lonsdaleite germanium, C at a substitutional site, in the growth regime where the defect forms most readily; r2SCAN with HSE06 band edges; formation energy with Fermi level in mid gap: 2.46 eV
BeAs2 (space group #15), Si replacing As, 8f site at (0.24, 0.31, 0.25), most favorable growth conditions for the defect; r2SCAN with HSE06 band edges; formation energy with Fermi level in mid gap: 1.08 eV
IrSbTe (space group #198), I replacing Te, in the growth regime where the defect forms most readily; r2SCAN with HSE06 band edges (remark: further charges may be stable); formation energy with Fermi level in mid gap: 1.37 eV
calcium selenogallate (space group #70), La replacing Ca, 8a position (0.12, 0.12, 0.12), optimal growth conditions for forming this defect; r2SCAN with HSE06 band edges (remark: further charges may be stable); formation energy with Fermi level in mid gap: 0.02 eV
orthorhombic perovskite calcium zirconium sulfide, H interstitial, in the growth regime where the defect forms most readily; r2SCAN with HSE06 band edges; formation energy with Fermi level in mid gap: 0.71 eV
rhombohedral bismuth triselenide, Sn replacing Bi, in the growth regime where the defect forms most readily; r2SCAN+rVV10 with HSE06 band edges (remark: further charges may be stable); formation energy with Fermi level in mid gap: 0.24 eV
TeSe (space group #1), S replacing Se, 1a position (0.5, 0.23, 0.68), optimal growth conditions for forming this defect; r2SCAN+rVV10 with HSE06 band edges; formation energy with Fermi level in mid gap: 0.14 eV
Ba2AgSb (space group #225), As replacing Sb, in the growth regime where the defect forms most readily; r2SCAN+rVV10 with HSE06 band edges; formation energy with Fermi level in mid gap: 0.25 eV
cinnabar-type mercuric selenide, In replacing Hg, in the growth regime where the defect forms most readily; r2SCAN+rVV10 with HSE06 band edges (remark: further charges may be stable); formation energy with Fermi level in mid gap: 0.06 eV
black zinc diphosphide, Zn monovacancy, Wyckoff site 4e at 0.08, 0.25, 0.39, growth conditions giving the lowest defect formation energy; r2SCAN with HSE06 band edges (remark: further charges may be stable); formation energy with Fermi level in mid gap: 1.49 eV
MgZn3O4 (space group Pmn21), Zn vacancy, site 2a at 0 0.83 0.5, in the growth that favours it most; r2SCAN with HSE06 band edges; formation energy with Fermi level in mid gap: 3.89 eV
C17H17ClN2O3 (space group #2), Cl monovacancy, atomic chemical potentials pinned by the products of host decomposition; r2SCAN+rVV10 with HSE06 band edges (remark: Its formation energy is below zero at every Fermi level, so either the crystal takes up this defect in bulk, or a competing phase that would limit it isn't listed); formation energy with Fermi level in mid gap: -0.62 eV
Zn2GeSiN4 (space group #4), Si monovacancy, atomic chemical potentials pinned by the products of host decomposition; r2SCAN with HSE06 band edges (remark: further charges may be stable); formation energy with Fermi level in mid gap: 7.20 eV
ZnGa2S4 (space group P-42m), Eu on Zn's site, in the growth that favours it most; r2SCAN with HSE06 band edges; formation energy with Fermi level in mid gap: 2.01 eV
Cd8Te7Se (space group F-43m), interstitial H, in the growth that favours it most; r2SCAN+rVV10 with HSE06 band edges; formation energy with Fermi level in mid gap: 1.66 eV
SrVO2(SeO3)F (space group Pbca), O vacancy, site 8c at 0.13 0.61 0.39, in the growth that favours it most; r2SCAN with HSE06 band edges (remark: further charges may be stable); formation energy with Fermi level in mid gap: 1.17 eV
platinum(IV) sulfide (space group #166), Se replacing S, in the growth regime where the defect forms most readily; r2SCAN+rVV10 with HSE06 band edges; formation energy with Fermi level in mid gap: 0.14 eV
Bi3SbTe6 (space group #166), Sb monovacancy, in the growth regime where the defect forms most readily; r2SCAN+rVV10 with HSE06 band edges; formation energy with Fermi level in mid gap: 0.75 eV
Nb2Se9 (space group #2), P replacing Se, Wyckoff position 2i (0.08, 0.84, 0.17), at the chemical potential limit that most favours the defect; r2SCAN+rVV10 with HSE06 band edges; formation energy with Fermi level in mid gap: 1.01 eV
RhF3 (space group R-3c), O on F's site, in the growth that favours it most; r2SCAN with HSE06 band edges; formation energy with Fermi level in mid gap: 0.39 eV
monoclinic dysprosium(III) oxide (space group #12), Cl replacing O, 2a position (0, 0, 0), optimal growth conditions for forming this defect; r2SCAN with HSE06 band edges; formation energy with Fermi level in mid gap: -0.57 eV
Ba2SiSe4 (space group #11), Ba monovacancy, Wyckoff site 2e at 0.3, 0.25, 0.58, growth conditions giving the lowest defect formation energy; r2SCAN+rVV10 with HSE06 band edges; formation energy with Fermi level in mid gap: -0.20 eV
α-lead monoxide (space group #129), Cl replacing O, in the growth regime where the defect forms most readily; r2SCAN+rVV10 with HSE06 band edges (remark: further charges may be stable); formation energy with Fermi level in mid gap: 1.56 eV
CsAgO (space group #139), Sr replacing Ag, in the growth regime where the defect forms most readily; r2SCAN+rVV10 with HSE06 band edges; formation energy with Fermi level in mid gap: 2.52 eV